LAK on r²SCAN geometries run on am-InGaZnO4, O atom (bonded to 1 In, 1 Ga and 1 Zn; to 1 In, 1 Ga and 2 Zn without the defect; 1.74 Å from the defect) at an O vacancy (charge +2; the missing O was bonded to 2 Ga and 1 Zn; nearest metals Zn at 1.8 Å, Ga at 2.2 Å, Ga at 2.3 Å, Zn at 2.9 Å and Zn at 3.4 Å) (remark: such values missed their lab check; a learned potential made the glass) finished: ¹⁷O quadrupole coupling constant (C_Q) = 4.37 MHz